We ran r²SCAN on an O vacancy with added 2 H near the interface of amorphous SiO2 on amorphous InGaZnO4 (model 2) (1.2 Å into the amorphous InGaZnO4 from interface 1) (remark: one site in one model; the defect moves or rebonds away from this site; an unsure charge correction; a lower structure may be missing; the passivant doesn't stay bonded at the defect; not checked against measurements) and found that its binding energy (positive if bound) relative to 2 separate atoms of interstitial H 5.0 Å into the amorphous InGaZnO4 (Fermi level at the VBM of amorphous InGaZnO4) is -0.25 eV, its binding energy (positive if bound) relative to 2 separate atoms of interstitial H 5.0 Å into the amorphous InGaZnO4 (Fermi level at mid-gap of amorphous InGaZnO4) is -0.25 eV and its binding energy (positive if bound) relative to 2 separate atoms of interstitial H 5.0 Å into the amorphous InGaZnO4 (Fermi level at the CBM of amorphous InGaZnO4) is -0.25 eV.